Calculated properties

LAK on r2SCAN geometries gives an O atom (bonded to 1 In, 1 Ga and 1 Zn; 3.84 Å from the defect) at interstitial H (charge -1; as a hydroxyl; nearest metals In at 2.5 Å, In at 2.7 Å, Ga at 2.9 Å, In at 3.0 Å and Ga at 3.0 Å) in low-density amorphous InGaZnO₄ (5.53 g/cm³) (remark: such values missed their lab check; a learned potential made the glass; it may ionize in a larger cell; metals trap two of the electrons, and in HSE06 such forms are almost never as stable as charge +1) a ¹⁷O QCC (C_Q) of 4.63 MHz. r2SCAN predicts that an O atom (bonded to 3 In and 1 Ga; 3.33 Å from the defect) at interstitial H (charge +1; as a hydroxyl; nearest metals Ga at 2.5 Å, In at 2.6 Å, In at 2.6 Å, Zn at 2.8 Å and In at 2.9 Å) in amorphous multicomponent oxide with In, Ga and Zn cations in a mole ratio of 2:1:1 (remark: such values missed their lab check; a learned potential made the glass; the sign means little, as η is near 1) has a ¹⁷O QCC (C_Q) of 2.13 MHz and an asymmetry parameter η of the electric field gradient tensor of 0.97. HSE06 on r2SCAN geometries gives an O atom (bonded to 4 In; 3.42 Å from the defect) at an O vacancy (charge 0; the missing O was bonded to 3 In; nearest metals In at 1.9 Å, In at 2.5 Å, In at 2.5 Å, In at 3.1 Å and In at 3.3 Å) in amorphous indium zinc oxide with an atomic In:Zn ratio of 5:1 (remark: such values missed their lab check; a learned potential made the glass; it may ionize in a larger cell) a ¹⁷O QCC (C_Q) of -2.45 MHz. HSE06 on r2SCAN geometries gives an O atom (bonded to 2 In and 1 Ga; 3.27 Å from the defect) at interstitial H (charge +1; as a hydroxyl; nearest metals In at 2.4 Å, In at 2.6 Å, Ga at 2.7 Å, In at 3.1 Å and In at 3.3 Å) in amorphous multicomponent oxide with In, Ga and Zn cations in a mole ratio of 2:2:1 (remark: such values missed their lab check; a learned potential made the glass; includes a lasting rearrangement of the glass) a ¹⁷O QCC (C_Q) of 5.01 MHz.